Computed values

[rev-vdW-DF2] reaction MoH(Cp)* → MoH* + (Cp)* on Si-terminated hexagonal MoSi2(10-11) (remark: this method missed its lab check; the saddle has no imaginary mode on a rigid slab): activation barrier from the adsorbed reactant = 2.71 eV
[r2SCAN+rVV10//rev-vdW-DF2] CoSi2(111) surface reaction SiCl2N(C(CH3)(NCH(CH3)2))(CH(CH3)2) → iPr-amd + SiCl2 (Si termination, all species adsorbed), iPr-amd: N,N'-diisopropylacetamidinate (remark: the same calculation in rev-vdW-DF2 missed its lab check): activation barrier from the adsorbed reactant = 0.94 eV
[r2SCAN+rVV10//rev-vdW-DF2] the reaction CHCHCCHCH* → CHCHCCH* + CH* on Mo(110) (remark: the same calculation in rev-vdW-DF2 missed its lab check): activation barrier from the adsorbed reactant = 0.51 eV
[optB88-vdW//rev-vdW-DF2] the reaction Cu(dmap)2* → Cu(CH3N(CH3)CH2C(CH3)O)(dmap)* + H* on Al-terminated θ-CuAl2(001) precovered with 3.8 CH3 per nm², 1.83 nm² cell, dmap: 1-dimethylamino-2-propoxide (remark: the same calculation in rev-vdW-DF2 missed its lab check on clean surfaces' barriers; the surface itself rearranges; the layer rearranges into a higher form than its reference, and a lower one may exist; the barrier may be too high, as the path starts above the reactants' lowest state; the search may have missed a lower arrangement of the layer): activation barrier from the adsorbed reactant = 1.67 eV
[optB88-vdW//rev-vdW-DF2] dissociation of adsorbed NH3 into adsorbed NH2 and H on the N/Ti-terminated TiN(100) surface (remark: the same calculation in rev-vdW-DF2 missed its lab check): activation barrier from the adsorbed reactant = 1.08 eV, energy of the transition state relative to the gas-phase reactant = 0.19 eV
[optB88-vdW//rev-vdW-DF2] the reaction CNH* → CN* + H* on Si/Ti-terminated Ti5Si3(0001) (remark: the same calculation in rev-vdW-DF2 missed its lab check; the program warned about an electronic state): activation barrier from the adsorbed reactant = 1.02 eV
[RPBE//rev-vdW-DF2] RuH(PF3)3* → RuH(PF3)2* + PF3* step on ruthenium/silicon-terminated CsCl-type RuSi(110): activation barrier from the adsorbed reactant = 0.93 eV
[r2SCAN+rVV10//rev-vdW-DF2] dissociation of adsorbed AlF2I into adsorbed AlFI and F on the Al/Co-terminated CoAl(110) surface (remark: the same calculation in rev-vdW-DF2 missed its lab check; a pose with a barely broken bond is lower; the slab's lower magnetic state isn't used): activation barrier from the adsorbed reactant = 0.52 eV
[r2SCAN+rVV10//rev-vdW-DF2] step with initial state cyclo[C(C)CCHCHCHCH]* and final state CCHCHCHCHCC* on Ru (10-15) (remark: the same calculation in rev-vdW-DF2 missed its lab check): activation barrier from the adsorbed reactant = 0.84 eV
[RPBE//rev-vdW-DF2] the reaction BHOC(CH3)(CHC(CH3)(O))* → BOC(CH3)(CHC(CH3)(O))* + H* on Co(0001): activation barrier from the adsorbed reactant = 0.36 eV
[optB88-vdW//rev-vdW-DF2] decomposition of adsorbed SiCl3CH3 to adsorbed CH3 and adsorbed SiCl3 on Ni/Si-terminated NiSi(111) (remark: the same calculation in rev-vdW-DF2 missed its lab check; only an estimate, as no saddle converged): activation barrier from the adsorbed reactant = 1.14 eV, energy of the transition state relative to the gas-phase reactant = 0.58 eV
[optB88-vdW//rev-vdW-DF2] the reaction Al(CH3CH(CH2)CH3)2(acac)* → Al(CH3CH(CH2)CH3)(acac)* + CH3CH(CH2)CH3* on Al-terminated RuAl(100), acac: acetylacetonate (remark: the same calculation in rev-vdW-DF2 missed its lab check): activation barrier from the adsorbed reactant = 0.82 eV, energy of the transition state relative to the gas-phase reactant = -2.31 eV
[optB88-vdW//rev-vdW-DF2] surface reaction Al(N(CH3)2)3Br(ads) → Al(N(CH3)2)2Br(ads) + N(CH3)2(ads) on Al3Sc(111) with mixed Al/Sc termination (remark: the same calculation in rev-vdW-DF2 missed its lab check): activation barrier from the adsorbed reactant = 0.73 eV
[rev-vdW-DF2] CH3C(CH)(CH3)NH2* dissociation to CH3C(C)(CH3)NH2* + H* at the (111) surface of nickel (remark: this method missed its lab check): activation barrier from the adsorbed reactant = 0.38 eV
[rev-vdW-DF2] SiH2N(CH3)2* dissociation to N(CH3)2* + SiH2* on Mo5Si3(110)-Si (remark: this method missed its lab check): activation barrier from the adsorbed reactant = 0.88 eV
[r2SCAN+rVV10//rev-vdW-DF2] reaction tmm* → CH2C(CH)CH2* + H* on Mo/N-terminated β-Mo2N(001), tmm: trimethylenemethane (remark: the same calculation in rev-vdW-DF2 missed its lab check; the program warned about an electronic state): activation barrier from the adsorbed reactant = 0.62 eV
[optB88-vdW//rev-vdW-DF2] CH3CH(ads) → CH3C(ads) + H(ads) on Al-terminated γ-TiAl(110) (remark: the same calculation in rev-vdW-DF2 missed its lab check): activation barrier from the adsorbed reactant = 0.43 eV
[r2SCAN+rVV10//rev-vdW-DF2] hydrogen loss from adsorbed CHNH2 (CHNH2* → CNH2* + H*) on the Si/Ti-terminated C54-TiSi2(131) slab with bulk axes a < b < c (remark: the same calculation in rev-vdW-DF2 missed its lab check): activation barrier from the adsorbed reactant = 0.82 eV
[optB88-vdW//rev-vdW-DF2] reaction Ta((CH3)3CN)* → Ta(CH3C(CH2)(CH3)N)* + H* on Si-terminated TaSi2(10-12) (remark: the same calculation in rev-vdW-DF2 missed its lab check; the barrier may be too low, as DFT didn't follow the whole path): activation barrier from the adsorbed reactant = 1.02 eV
[RPBE//rev-vdW-DF2] reaction cyclo[CCCHCHCHCH]* → CCHCHCHCHC* on Si-terminated TiSi(210) (axes b < c < a): activation barrier from the adsorbed reactant = 1.28 eV
[optB88-vdW//rev-vdW-DF2] COOH* dissociation to COH* + O* at the (111) surface of iridium (remark: the same calculation in rev-vdW-DF2 missed its lab check): activation barrier from the adsorbed reactant = 1.80 eV
[optB88-vdW//rev-vdW-DF2] SiH3CH3_ad → SiH2CH3_ad + H_ad on PtSi (011) (Si-terminated, axes b < a < c) (remark: the same calculation in rev-vdW-DF2 missed its lab check): activation barrier from the adsorbed reactant = 0.45 eV, energy of the transition state relative to the gas-phase reactant = 0.06 eV
[optB88-vdW//rev-vdW-DF2] reaction Sc(CH3NC(CH3)NCH2)(Me-amd)* → Sc(Me-amd)* + CH3NC(CH3)NCH2* on Sc/Si-terminated ScSi(010) (axes c < a < b), Me-amd: N,N'-dimethylacetamidinate (remark: the same calculation in rev-vdW-DF2 missed its lab check; the program warned about an electronic state): activation barrier from the adsorbed reactant = 2.10 eV
[rev-vdW-DF2] the reaction O3* → O2* + O* on Pt(111) (remark: this method missed its lab check; it probably has a faster way to split): activation barrier from the adsorbed reactant = 0.07 eV, energy of the transition state relative to the gas-phase reactant = -1.79 eV